DFT results

We ran transition-state theory on optB88-vdW//r2SCAN+rVV10 on the reaction HfCp(OMe)3 → Hf(OMe)3* + C5H5* (HfCp(OMe)3 = (cyclopentadienyl)trimethoxohafnium) on bare Cu(111) surface (0.88 nm² supercell, gas pressure 10 Pa) (remark: r2SCAN+rVV10 missed its lab check on sticking probabilities; crowded by its periodic images; the product can fall back, so it assumes a further step that takes 1 s; with estimated vibrations) and found that its common logarithm of the net per-site reaction rate in s⁻¹ at 150 °C, competition from other reactions ignored is -1.9, its common logarithm of the net per-site reaction rate in s⁻¹ at 250 °C, competition from other reactions ignored is -4.5, its common logarithm of the net per-site reaction rate in s⁻¹ at 350 °C, competition from other reactions ignored is -6.4 and its common logarithm of the net per-site reaction rate in s⁻¹ at 450 °C, competition from other reactions ignored is -7.8.

We ran ωB97M-V//ωB97X-D3(BJ) on the gas-phase dissociation PhOMe⁺ → Ph + OCH3⁺ (rearranged) (parent molecule: anisole) (remark: not checked against measurements) and found that its ΔE_diss(0 K) is 3.41 eV.

When Cl on O's site in monoclinic ZrO2 (P21/c) (charge +2, spin 1/2, on the O site with 3 Zr at a mean 2.09 Å, about C1 symmetry, nucleus: Zr with 7 O at 2.05 to 2.31 Å, 2.15 Å from the atom with the most spin) is calculated with r2SCAN on HSE06 geometries (remark: this charge is never the stable one; the isotropic part is numerically unsure by about 3 MHz; the isotropic part lacks core polarization; in a test radical the isotropic part was over 25% off the all-electron value), the isotropic ⁹¹Zr HFCC is 10.0 MHz.

We ran GGA-PBEsol on S at the Σ3 (111)[1-10] symmetric tilt grain boundary in fcc Ir (one solute atom per 0.77 nm²) (remark: the same calculation in r2SCAN missed its lab check) and found that its solute segregation energy to the lowest-energy site from a substitutional site in bulk Ir (negative if bound) is -0.21 eV.

When La_{Hf} in tetragonal HfO2 is calculated with HSE06 hybrid DFT (remark: this charge state isn't settled), the minimum La–O interatomic distance in charge state +1 is 2.31 Å, the off-center displacement of La (charge state +1) is 0.05 Å, the minimum La–O interatomic distance in charge state -1 is 2.33 Å, the off-center displacement of La (charge state -1) is 0.02 Å, the minimum La–O interatomic distance in charge state -2 is 2.35 Å and the off-center displacement of La (charge state -2) is 0.07 Å.

We ran detailed balance with unit sticking on rev-vdW-DF2 on SiClF3* on Si-terminated Mo3Si(110) (remark: this method missed its lab check on binding energies) and found that its log10 of the thermal desorption rate constant k_des in s⁻¹ at 200 °C is 13.3, its log10 of the thermal desorption rate constant k_des in s⁻¹ at 300 °C is 13.6 and its log10 of the thermal desorption rate constant k_des in s⁻¹ at 400 °C is 13.8.

When an O atom (bonded to 2 In and 1 Zn; to 2 In and 2 Zn without the defect; 2.90 Å from the defect) at interstitial H (charge -1; as H on metal; nearest metals Zn at 1.5 Å, Zn at 1.9 Å, Zn at 2.3 Å, In at 2.7 Å and Zn at 3.3 Å) in amorphous In-Ga-Zn oxide (In:Ga:Zn = 2:1:2) is calculated with LAK on r2SCAN geometries (remark: such values missed their lab check; a learned potential made the glass; usually not the lowest form at this charge; includes a lasting rearrangement of the glass), the C_Q(¹⁷O) is 3.24 MHz.

We ran HSE06 ΔSCF on r2SCAN+rVV10 geometries on a Cl atom (bonded to Si; accepting an H bond from N; one of 2 alike) of intact adsorbed SiCl4 on amorphous Si3N4 bearing 4.3 NH2 groups and 4.3 NH groups per square nanometer (adsorbate coverage of 0.86 per nm²) (remark: its lab check passed, but had no case like this; one small patch, and a learned potential made the glass; the surface is metastable, as it has a lower form; a bond of the surface opens) and found that its binding energy Eb of the chlorine 2p3/2 level with respect to the vacuum level of the surface without adsorbates (calibrated to one measured line) is 203.27 eV.

When the (H_{i}–C_{N}) defect complex in AlN (most stable geometry for each charge state) is calculated with HSE06 hybrid DFT (remark: not checked against measurements), the ε(+1/0) − E_VBM at ΔV/V = -1.5% (hydrostatic) is 0.484 eV, the ε(+1/0) − E_VBM at ΔV/V = +1.5% (hydrostatic) is 0.515 eV, the defect level E(+1/0) − Ev, (001) biaxial strain of -2% is 0.516 eV, the defect level E(+1/0) − Ev, (001) biaxial strain of +2% is 0.474 eV, the thermodynamic transition level (+1/0) relative to the valence band maximum, uniaxial stress along [100] giving -1% strain, energetically preferred orientation is 0.510 eV and the thermodynamic transition level (+1/0) relative to the valence band maximum, uniaxial stress along [100] giving +1% strain, energetically preferred orientation is 0.496 eV.

When 1H-MoS2 monolayer, free-standing, with one top-side S point vacancy and one Ni atom is calculated with rev-vdW-DF2 on r2SCAN+rVV10 geometries (remark: not checked against measurements), the ΔE‡ for downward passage through the sheet, relative to the landing site on the upper face is 4.05 eV and the through-layer migration barrier for an atom landing on the lower face, relative to its landing site is 3.06 eV.

We ran DD-PBE0 on HSE06 geometries on a vacancy of Ga next to a vacancy of O in InGaZnO4 (P2/m) (Ga and Zn ordered in rows, charge 0, spin 1/2, on the O site with 2 Ga and 2 Zn at a mean 1.99 Å, about C1 symmetry, nucleus: In with 6 O at 2.10 to 2.26 Å, 4.75 Å from the atom with the most spin) (remark: the isotropic part lacks core polarization) and found that its indium-115 isotropic HFC constant is -12.4 MHz and its anisotropic ¹¹⁵In hyperfine interaction constant b (A∥ = a + 2b) is 0.45 MHz.

We ran ωB97M-V/SMD//B3LYP-D4 with no outer waters on the displacement of one H2O from [In(NO3)(H2O)5]²⁺(aq) by NO3⁻(aq) to form [In(NO3)2(H2O)4]⁺(aq) (ligand, in any protonation state: nitrate) (remark: this method missed its lab check; the method's mean absolute error on like measurements is 8.1 log units) and found that its log10 of the complex formation constant at 25 °C is 1.6 and its standard Gibbs free energy change for the reaction at 25 °C is -9.2 kJ mol⁻¹.

When Ga on Y's site in cubic Y2O3 (Ia-3) (on the 8a site with 6 O neighbours at a mean 2.28 Å) is calculated with r2SCAN with HSE06 band edges, the zero-phonon transition energy for hole capture by the q = -2 defect is 4.30 eV, the lattice relaxation energy for hole capture by the -2 charge state is 1.50 eV, the mean phonon energy of the q → q + 1 hole-capture transition with q = -2 is 40 meV, the lower limit of the Huang-Rhys parameter for hole capture at q = -2 is 37.4, the classical hole capture barrier (q = -2) is 1.31 eV and the free-to-bound emission linewidth at 300 K (hole capture in charge state -2) is 0.72 eV.

We ran HSE06 on r2SCAN geometries (VASP) on Bi on Ge's site at the extrinsic stacking fault on (111) in Ge (Fd-3m) (charge 0, with its carrier, as in a heavily doped crystal, relative to its site in the bulk) (remark: not checked against measurements; the cell has little or no gap) and found that its site energy ΔE in a cubic (ABC) stacking environment, 1.2 Å from the central plane of the planar defect is -0.026 eV, its segregation energy in a hexagonally stacked layer 2.0 Å from the fault centre is -0.059 eV and its segregation energy in a hexagonally stacked layer 4.5 Å from the fault centre is -0.068 eV.

When the reaction Si-N + NH3 → Si-NH2 + H-N of one molecule with one Si-N bond in Si4O5N2 (amorphous) (one site selected as typical, initial bond length 1.71 Å, attacked Si linked to 1 O and 3 N, leaving-group N to 3 Si at 113° and 119° to the bond being broken) is calculated with r2SCAN on r2SCAN+rVV10 geometries (remark: the same calculation in r2SCAN+rVV10 missed its lab check on reaction energies; a learned potential made the glass; the attacked bond doesn't fully break), the energy change on reaction, starting from the free gas and the gas-free glass (negative when favoured) is 1.96 eV.

We ran r2SCAN meta-GGA on (22-43)[1-100] symmetric tilt grain boundary in hcp Ti (remark: not checked against measurements; r2SCAN puts another bulk phase lower; the boundary is a wide layer) and found that its work of separation per unit area is 3.60 J/m^2.